Calculated properties

When BeO (space group P4₂/mnm) is calculated with r²SCAN, the theoretical density is 2.92 g/cm³, the energy relative to competing phases is 15 meV/atom and the cohesive energy is 6.28 eV/atom. As measured, it has a density of 2.69 g/cm³ (β, tetragonal, theoretical density, high-temperature phase). As measured, BeO (P63mc) has a cohesive energy of 1175 kJ/mol (atomization energy of the solid, per formula unit).
We ran Boltzmann equation in PET-MAD, on a structure that the potential relaxed and DFT didn't on SrCdF₄ (space group I4₁/a) (temperature: 300) and found that its mean ratio of phonon linewidth to phonon frequency at 300 K from the Boltzmann equation with MLIP force constants is 12.61 %.
We ran r2SCAN, Reuss's bound at 300 K on orthorhombic Ca₂Si and found that its r2SCAN Reuss-averaged bulk modulus at 300 K is 36.7 GPa.
We ran r2SCAN+U on ScCrO₄ (space group Cmm2) and found that its volume is 10.9 Å³/atom.